DFT results

Rb$_{6}$HgS$_{4}$ [P6$_{3}$mc, hexagonal], mercury-site thallium, 1 of 4 replaced | r2SCAN | net spin moment of the cell 1 μB | largest spin moment on one atom 0.176 μB
VB$_{2}$F$_{8}$ [C2/m, monoclinic], neutral vacant fluorine site (site 1 of 3), vs. pure elements, 33 atoms/cell | r²SCAN+D3(BJ) | formation energy 6.37 eV
WMo$_{3}$Cu$_{2}$Al$_{10}$ [Cmmm, orthorhombic], neutral molybdenum antisite on the aluminum site (next to 6 Al, 2 Cu, 2 Mo and 2 W), vs. pure elements, 32 atoms/cell | r²SCAN+SOC (remark: doubtful: it includes the strain energy of another functional's geometry) | formation energy 2.20 eV
Sc$_{3}$AlO$_{6}$ [Cmc2$_{1}$, orthorhombic], oxygen-site chlorine (site 2 of 4), 1 of 24 replaced | PBEsol | net spin moment of the cell 1 μB | largest spin moment on one atom 0.112 μB
NiPtO3 [R-3], (11-20) surface, 10.3 Å film | PBEsol (remark: not the ground state; doubtful) | surface energy 1.46 J/m2
HfTiNi$_{2}$Si$_{2}$ [Pmn2$_{1}$, orthorhombic] | PBEsol | computed band gap 0.00 eV
IrAl$_{2}$ [P$\bar{6}$2m, hexagonal], (10$\bar{1}$0) surface, 6.1 Å thick layer | r2SCAN | surface energy 1.95 J/m2
MgSnAt$_{4}$ [C2/m, monoclinic], 2D sheet, 2 ML | HSE06+D3 | mean distance to the nearest neighbour 3.075 Å | height between the outermost atoms 11.01 Å | mean spacing of the layers 7.294 Å
MnBiSe2I [C2/m], Si substituting for Bi, 25% Si | r2SCAN (remark: not the ground state) | lattice constant a 13.55 Å | lattice constant b 4.060 Å | lattice constant c 10.22 Å | mean distance from the doped site to its 5 nearest neighbours 2.774 Å | change in volume per atom -0.654 %
Ru$_{2}$Co$_{3}$Ni [P3m1, trigonal], (11$\bar{2}$0) surface, 5.2 Å thick layer | HSE06 (remark: doubtful: the cells may be in different spin or electronic states, so their differences needn't come from the stated change) | density of states within about 0.2 eV of the Fermi level 0.384 states/eV per atom | spin polarisation near the Fermi level 3.62 %
Ca$_{3}$Pd$_{2}$Au [Cmmm, orthorhombic], (010) surface, 14.8 Å thick layer | HSE06 | computed band gap 0.00 eV
Ge$_{4}$SSe$_{2}$Te [Pm, monoclinic] | OFR2 | computed smallest direct gap 0.913 eV